Within BLYP, the (001) surface of Pd3AuCu (space group C2/c) (8.9 Å film) is found to have a density of states within about 0.2 eV of the Fermi energy of 1.155 states/eV per atom.
Within r2SCAN, a La_Ba center in Ba2Au4Ga3Sb (space group C222, No. 21) (on 1 of 6 sublattice sites) is found to have an energy of substitution of -0.21 eV.